Calculated properties

Crystal & System & Functional & Remark & BE(B 1s) relative to E$_{vac}$ of the surface prior to adsorption (single-line experimental calibration) [eV] \\
\hline
bare β-Si3N4(0001) & B atom (bonded to 3 Cl, and to N of the surface) of intact adsorbed BCl3, coverage 0.67 per nm² & PBEsol ΔSCF on r2SCAN+rVV10 geometries & its lab check passed, but had no case like this; the surface is metastable, as it has a lower form; at best metastable, as a reacted form is lower; less sure, as electrons probably drifted into a level that the hole pulls down & 199.63 \\